First-principles data

When AuAlI4 [R-3m] is calculated with r²SCAN, the DOS within ~0.2 eV of EF is 0.862 states/eV per atom.
We ran GGA-PBEsol on MnPtGa [F-43m] (using the MnPtSb cell parameters) and found that its DOS within ~0.2 eV of EF is 0.927 states/eV per atom, its mean magnitude of the group velocity on the Fermi surface is 3.609 10⁵ m/s, its near-EF spin polarization is -51.93 % and its largest on-site spin moment is 3.906 Bohr magnetons.
We ran GGA-PBEsol on Li3Cd [Fm-3m] and found that its DOS within ~0.2 eV of EF is 0.454 states/eV per atom, its mean magnitude of the group velocity on the Fermi surface is 7.710 10⁵ m/s, its Hill-averaged shear modulus GH is 9.34 GPa, its E_Hill is 24.87 GPa, its elastic constant C11 is 27.70 GPa and its elastic constant C12 is 22.92 GPa.
When CsCl-type RuSi is calculated with GGA-PBE, the DOS within ~0.2 eV of EF is 0.129 states/eV per atom, the Hill-averaged shear modulus GH is 104.8 GPa, the E_Hill is 276.3 GPa, the E − E(P213) is 6.13 meV/atom, the νH is 0.319 and the longitudinal sound velocity vl (polycrystalline) is 6.827 km s⁻¹.